Computed values

## ordered Ta7W0.5Mo0.5 in No. 123
r2SCAN results
density of states within about 0.4 eV of the Fermi level: 1.156 states/eV per atom

## Ga2Al2BAs5 in No. 160, neutral interstitial As (As_i), 40-atom cell, from the pure elements
optPBE-vdW results
remark: doubtful: it includes the strain energy of another functional's geometry
formation energy: 1.73 eV

## CsTl2NbTe4 in I-42m, (100) surface, 8.2 Å film
r2SCAN results
surface energy: 0.15 J/m2

## Ti2NiZn5 in No. 139, (100)-oriented surface, 5.7 Å film
r2SCAN results
surface energy: 1.63 J/m2

## Nb3WAl2C2 in No. 156, neutral interstitial N atom (N_i), 32-atom cell
r2SCAN+rVV10 results
density of states within about 0.4 eV of the Fermi level: 0.361 states/eV per atom

## FeOsAl4 in No. 26
PBEsol results
density of states within about 0.4 eV of the Fermi level: 0.469 states/eV per atom
spin polarisation near the Fermi level: 8.81 %
largest spin moment on one atom: 0.205 μB

## MnTe2 in P-3m1
r2SCAN results
density of states within about 0.4 eV of the Fermi level: 0.376 states/eV per atom
spin polarisation near the Fermi level: 63.44 %
largest spin moment on one atom: 3.764 μB
experimental value: MnTe2 (cubic, Pa-3): ordered moment 5 μB (for Mn, 4.2 K)

## Cd3ZnSe2Te2 in No. 6, substitutional Cu on the Cd site (CuCd) (site 2 of 3), 1 in 12
LDA results
remark: doubtful: it includes the strain energy of another functional's geometry
substitution energy: 1.32 eV

## Pd2PtGe2 in No. 36
r2SCAN+SOC results
density of states within about 0.2 eV of the Fermi level: 0.330 states/eV per atom

## Fe5NiB6 in No. 38, neutral vacant Fe site (VFe) (site 2 of 3), 36-atom cell
PBEsol results
mean outward shift of the defect site's first shell of neighbours: -0.031 Å
largest shift of a host atom: 0.070 Å

## ZrCo6Si6 in No. 191, (10-11)-oriented surface, 3.7 Å film
PBEsol results
surface energy: 2.39 J/m2

## Li2CdSiTe2Se2 in No. 5
SCAN results
volume: 26.8 Å³/atom

## Pd3Ni3Ge2Si in P-62m, (10-10) surface, 16.1 Å film
r2SCAN+rVV10 results
work function: 4.74 eV

## CaScSe2 in No. 129, (100)-oriented surface, 7.9 Å film
vdW-DF3-opt2 results
density of states within about 0.2 eV of the Fermi level: 0.521 states/eV per atom

## HfCr2Al5 in C2/m, neutral Hf-on-Al antisite (next to 8 Al and 4 Hf), 32-atom cell
r2SCAN+SOC results
density of states within about 0.4 eV of the Fermi level: 0.639 states/eV per atom

## Ti3Nb in No. 38, (010)-oriented surface, 9.5 Å film
HSE06 results
computed band gap: 0.00 eV
experimental value: bulk Ti3Nb (phase not stated): band gap 0 eV (a metal, no gap)

## ordered Hf4.5Ti0.5N2 in No. 2, close pair
HSE06 results
remark: doubtful: it includes the strain energy of another functional's geometry
interaction energy of the pair (negative for attraction): -0.048 eV

## Fe4Co2SnSi in No. 115
PET-OMat-S (machine-learned potential) results
volume: 12.1 Å³/atom

## Mn2Bi3 in No. 167
MACE-MPA-0 (machine-learned potential) results
lowest optical phonon at the zone centre (negative if imaginary): 35.32 cm⁻¹

## CuAlGe in No. 216, (110)-oriented surface, 8.1 Å film
TM results
remark: doubtful: it includes the strain energy of another functional's geometry
surface energy: 1.22 J/m2

## Ca3Cu7Zn2 in No. 12, neutral vacant Cu site (VCu) (6-fold site), 36-atom cell, from the pure elements
PET-OMat-S (machine-learned potential) results
formation energy: 1.09 eV

## Y3CuAg2 in No. 123
r2SCAN results
elastic constant C44: 36.19 GPa
Poisson's ratio (Hill average): 0.303
longitudinal speed of sound in a polycrystal: 4.202 km/s
transverse speed of sound in a polycrystal: 2.234 km/s
elastic Debye temperature: 262.1 K

## Rh2PdSi2 in P4/mbm
PBEsol results
density of states within about 0.2 eV of the Fermi level: 0.384 states/eV per atom
shear modulus (Hill average): 78.96 GPa
Young's modulus (Hill average): 213.1 GPa
elastic constant C11: 328.2 GPa
elastic constant C12: 216.9 GPa
elastic constant C13: 153.8 GPa

## Ti5NbIr6 in No. 71, (001)-oriented surface, 12.2 Å film
PBEsol results
work function: 4.55 eV